First-principles data

rSCAN gives Ti2N2O [Cmc21] (biaxially strained by -2% in the (100) plane) a cell volume per atom of 16.0 Å³ per atom.
DFT (PBE) gives cubic perovskite PbHfO3 (Pmmm initial structure) (remark: doubtful: it includes the strain energy of another functional's geometry) a formation enthalpy of -2.45 eV per atom.
PBE+rVV10L gives SnSi5C6 [P3m1] a harmonic mean of the directional hole effective masses of 0.611 mₑ.
DFT (PBE) gives AgSb2Au [Cmmm] a formation enthalpy of 0.24 eV per atom.
DFT (LDA) gives an ultrathin sheet of ordered GaTe0.5Se0.25S0.25 (in-plane ε_xx = ε_yy = +1.2%) (remark: doubtful) an electron affinity χ of 4.31 eV.
WC gives CdFeOS [R3m] a D(E) averaged from about 0.2 eV below to about 0.2 eV above E_F of 0.707 states/eV per atom, an average Fermi velocity of 1.897 10⁵ m/s, a spin polarization near the Fermi level of -53.00 % and a maximum spin magnetic moment on a single atom of 3.229 Bohr magnetons.
EAM (force field) gives Co2Ni3Cu2 [Cm] (+0.8% uniaxial strain along [001]) an energy relative to the unstrained structure of 0.303 meV atom⁻¹ and a σ (uniaxial, tension positive) of 1.057 GPa.
DFT (PBEsol) gives BaPbSn2O6 [Pmm2] a crystal density of 8.087 g/cc, a mean nearest-neighbour distance of 2.178 Å, a lattice parameter along the a axis of 4.116 Å, a b-axis lattice constant of 8.212 Å, a length of lattice vector c of 4.118 Å and an average distance from the Sn site to its 6 nearest neighbors of 2.061 Å.
DFT (PBE) predicts that L10 AlMn has a crystal density of 5.145 g/cc, a mean nearest-neighbour distance of 2.615 Å, a lattice parameter along the a axis of 2.749 Å, a length of lattice vector c of 3.498 Å and an average distance from the Al site to its 8 nearest neighbors of 2.615 Å. In experiments on it, a = 2.77, c = 3.54 Å (τ, tetragonally distorted CsCl type). In experiments on AlMn (τ (L1_0), P4/mmm), the density is 5.2 g/cm³.
DFT (PBEsol) gives Ti3MoSi3Ge [Pm] a minimum distance from Ti to its nearest neighbors of 2.507 Å and a longest Ti bond length in the first coordination shell of 2.961 Å.
DFT (PBE) predicts that ordered Ge0.625Sn0.375 [Amm2] (under 5 GPa pressure) (remark: doubtful) has a D(E) averaged from about 0.2 eV below to about 0.2 eV above E_F of 0.065 states/eV per atom.
DFT (LDA) gives α-quartz SiO2 (biaxially strained by -0.5% in the (0001) plane) (remark: doubtful) a harmonic mean of the directional hole effective masses of 3.175 mₑ.